First-principles data

hexagonal NiGe in P63/mmc; r2SCAN meta-GGA; shear modulus: 56.7 GPa; Young's modulus (Y): 152 GPa; Poisson ratio (ν): 0.34; ρ: 7.93 g/cm3; B: 155 GPa; universal elastic anisotropy index: 2.1
BaLaF6 in P-1; r2SCAN meta-GGA; shear modulus: 21.4 GPa; Young's modulus (Y): 57.3 GPa; Poisson ratio (ν): 0.34; ρ: 5.08 g/cm3; B: 56.0 GPa; universal elastic anisotropy index: 1.8
SrAgAu2Ga in I-4m2; r2SCAN meta-GGA; shear modulus: 10.2 GPa; Young's modulus (Y): 29.3 GPa; Poisson ratio (ν): 0.43; ρ: 9.79 g/cm3; B: 71.3 GPa; universal elastic anisotropy index: 0.68
Hf3RhZn2 in P4/mmm; r2SCAN meta-GGA; shear modulus: 47.8 GPa; Young's modulus (Y): 129 GPa; Poisson ratio (ν): 0.35; ρ: 12.2 g/cm3; B: 143 GPa; universal elastic anisotropy index: 0.87